First-principles data

| Crystal | Symmetry | System | Method | Remark | Result |
|---|---|---|---|---|---|
| ScPt2Si | Cmcm | r2SCAN structure, axes a < c < b | PBEsol + Boltzmann transport with a constant mean free path | not checked against measurements | transverse orbital magnetoresistance Δρ/ρ at Bλ = 100 T nm (averaged over three axes) 0.83 %; transverse orbital magnetoresistance Δρ/ρ at Bλ = 1000 T nm (averaged over three axes) 24 %; longitudinal orbital magnetoresistance Δρ/ρ at Bℓ = 100 T nm, averaged over three axes 0.28 %; longitudinal orbital magnetoresistance Δρ/ρ at Bℓ = 1000 T nm, averaged over three axes 7.2 % |
| amorphous 10:1:1 indium-gallium-zinc oxide | - | O atom (bonded to 4 In at 2.09 to 2.30 Å), defect-free, quenched sample 3 | r²SCAN with semicore states | such values missed their lab check; a learned potential made the glass | oxygen-17 quadrupolar coupling C_Q -2.79 MHz |
| non-crystalline SiO2 with 4.1 surface OH groups per square nanometer | - | reaction Mo(cht)(CO)3 → Mo(cht)(CO)2* + CO (Mo(cht)(CO)3 = tricarbonyl(cycloheptatriene)molybdenum) at a full inhibitor layer of acetic acid (bound by AcOH + OH* → C2H3O2* + H2O; 3.4 per nm²), 1.45 nm² cell | ωB97M-V//r²SCAN+rVV10 | not checked against measurements; a spectator ligand has slipped on or left its metal; one patch of a glass that a learned potential made; the separated products may be too high; the slab has a lower form | overall reaction energy, separated reactants to separated products 1.52 eV |
| OH⁻-mediated Si–N bond breaking in the Si(NHSiH3)(NH2)2-NHSiH3 cluster model of silicon nitride in water | - | 3 further explicit waters, etchant at 1 mol/L, associative path | PBE0-D3(BJ)/SMD//B3LYP-D4 | this method missed its lab check; in ωB97M-V/SMD it lies below a neighboring minimum, so is no barrier from that side | Gibbs free energy of TS3 (Si-N bond cleavage) relative to the separated reactants at 25 °C 56.9 kJ/mol |
| cubic Mo | #229 | complex of off-centre F_Mo with one O interstitial, 108-site supercell | RPBE on rescaled r²SCAN geometries | not checked against measurements; may include binding to the vacancy beside F; the interaction reaches far, so further shells and periodic images may matter; only an order of magnitude, with no vibrational entropy | log₁₀ Keq for the pairing reaction X + Y ⇌ XY at 100 °C (dilute limit, concentrations normalized per host atom) 32.8; log₁₀ Keq for the pairing reaction X + Y ⇌ XY at 400 °C (dilute limit, concentrations normalized per host atom) 17.9 |
| gas-phase ion-pair formation e⁻ + Mo(O)EtCl → MoEtCl⁺ + O⁻ + e⁻ | - | - | ωB97M-V//ωB97X-D3(BJ) | not checked against measurements; unsure, as CCSD(T) disagrees; a ground state's spin is unsure | thermodynamic threshold (T = 0 K) 12.40 eV |
| non-crystalline Ta2O5 with 4.7 surface OH groups per square nanometer | - | reaction O-H* + MoO2Cl2 → O-MoO2Cl* + HCl, 1.27 nm² cell, gas at 10 Pa | transition-state theory on HSE06-D3(BJ)//r²SCAN+rVV10 | r2SCAN+rVV10 missed its lab check on sticking probabilities; a higher saddle may lie on the way; a lower path may exist; a proton moves first, over the path's highest saddle; includes a surface proton's move; one patch of a glass that a learned potential made; other bonds change too; the slab has a lower form; with estimated vibrations | log10 of the net turnover frequency in s⁻¹ at 150 °C, neglecting competing reactions 4.3; log10 of the net turnover frequency in s⁻¹ at 250 °C, neglecting competing reactions 4.2; log10 of the net turnover frequency in s⁻¹ at 350 °C, neglecting competing reactions 4.2; log10 of the net turnover frequency in s⁻¹ at 450 °C, neglecting competing reactions 4.1 |
| near-interface H interstitial in the m-ZrO2(001)/a-SiO2 stack | - | 0.9 Å into the amorphous SiO2 from interface 1, bonded to 1 O at charge +1, bonded to 1 Si at charge -1 | TASK | one site in one model; includes a wider rearrangement of the stack; its depth differs with its charge; the same calculation in HSE06 missed its lab check | defect level (+1/-1) measured from the valence band edge of monoclinic ZrO2 3.35 eV |